Calculated properties

CaNaAs (space group Pnma, no. 62) / GW (G₀W₀@r²SCAN) / calculated bandgap 2.19 eV
ZnLi<sub>2</sub>SiTe<sub>4</sub> (space group I-42m, no. 121) / r²SCAN+rVV10 / ΔE<sub>f</sub> -0.58 eV per atom
Na3SbO4 (space group P2/c) / r²SCAN+rVV10 / ΔE<sub>f</sub> -1.88 eV per atom [measured: Na3SbO4 (phase not stated): formation enthalpy -352 kcal/mol, or -1.91 eV/atom (298 K)]
ScInS2Cl2 (space group Pmmn) / DFT-r2SCAN (remark: or more) / maximum directional electron effective mass 50 m_e / effective hole mass m<sub>h</sub>* along the direction of largest mass 50 m_e
ScBi3 (space group R-3m) / r²SCAN with spin-orbit coupling / r2SCAN+SOC band gap 0.00 eV / r2SCAN topological gap 0.00 eV
PbSnF4 (space group P2/c) / r²SCAN+rVV10 / density 6.92 g cm⁻³ / E<sub>hull</sub> (compound itself excluded from the hull) -14 meV atom⁻¹ / crystal binding energy relative to isolated atoms 4.23 eV per atom [measured: PbSnF4 (tetragonal, P4/nmm): density 6.57 g/cm³ (X-ray density)]
Pt<sub>2</sub>IrB<sub>3</sub> (space group P-3m1, no. 164) / DFT-r2SCAN / ΔE<sub>f</sub> -0.18 eV per atom
CaIrO3-type sodium magnesium trifluoride / DFT-HSE06 / calculated bandgap 9.26 eV
Zr<sub>2</sub>CN (space group P4/mmm, no. 123) / r²SCAN+rVV10 / magnetic moment 0.00 μB/atom
HfNaSeS (space group R-3m, no. 166) / r²SCAN+rVV10 / density 6.36 g cm⁻³ / E<sub>hull</sub> (compound itself excluded from the hull) 68 meV atom⁻¹ / crystal binding energy relative to isolated atoms 4.96 eV per atom / total DOS at the Fermi energy 0.34 per eV per atom
rock-salt SnP (space group Fm-3m) / linear response in PBEsol / electron-phonon coupling constant 0.46
TaLi<sub>3</sub>Se<sub>4</sub> (space group P-43m, no. 215) / r²SCAN+rVV10 with independent particles and HSE06's gap / ion-clamped dielectric constant within the independent-particle approximation (IPA) 4.15 / Abbe number V<sub>d</sub> 12.8 / variation of the optical absorption onset with polarisation 0.00 eV / linear absorption coefficient at a wavelength of 589 nm 0.00 per μm
BaMgSbH (space group P4/nmm) / G0W0 with spin-orbit coupling / calculated bandgap 1.74 eV
KRbI<sub>2</sub> (space group Fm-3m, no. 225) / DFT-HSE06 / calculated smallest valence-to-conduction band separation at the same k-point 4.80 eV
NiLa<sub>2</sub>N (space group Cmcm, no. 63) / DFT-r2SCAN / mean atomic volume 20.5 Å^3/atom
FeOCl-type titanium nitride iodide / DFT-r2SCAN / density 4.82 g cm⁻³ / crystal binding energy relative to isolated atoms 4.93 eV per atom